Computed values

| Formula | Symmetry | Case | Theory | Remark | Result |
|---|---|---|---|---|---|
| NbIr | P4/mmm | W substituting for Nb, 6.25% W | r²SCAN | - | lattice parameter along the a axis 2.856 Å; cell length c 3.871 Å; mean dopant–neighbour distance over the 12 closest atoms 2.773 Å; relative change in volume per atom -0.323 % |
| Nb3ZrN4 | P-6m2 | - | SevenNet-0 (machine-learned potential) | - | isotropic shear modulus μ (Hill approximation) 96.32 GPa; Young's modulus E in the Hill approximation 261.5 GPa; single-crystal elastic constant C11 388.8 GPa; single-crystal elastic constant C12 248.4 GPa; single-crystal elastic constant C13 250.1 GPa; single-crystal elastic constant C33 490.3 GPa |
| NiV2S4 | P-1 | Ti substituting for V, 1 in 10 | HISS | - | mean density of states in a window of roughly ±0.4 eV centred on E_F 0.142 states/eV per atom |
| L12 Cu3Au | - | Mg at the Cu position (Mg_Cu), dopant: Mg, 16.7% | vdW-DF-C09 | - | mean density of states in a window of roughly ±0.4 eV centred on E_F 0.293 states/eV per atom |
| GaV8C4 | P-1 | neutral vanadium vacancy defect (Va_V) (site 2 of 4), pure-element reservoirs, 26-atom supercell | DFT-LDA | doubtful: it includes the strain energy of another functional's geometry | defect formation enthalpy ΔH_f 4.04 eV |
| BaGaAl | P4/nmm | (100) surface, 4.4 Å film | HSE | doubtful: it includes the strain energy of another functional's geometry | surface energy 0.68 J/m² |
| RbCsBr2F2 | I4mm | (100) facet, 8.3-Å-thick slab | HSE | - | surface energy 0.21 J/m² |
| SrBa3SeTe3 | Amm2 | - | r²SCAN | - | v_t (polycrystal) 2.012 km/s; Debye temperature Θ_D from the average sound velocity 193.4 K |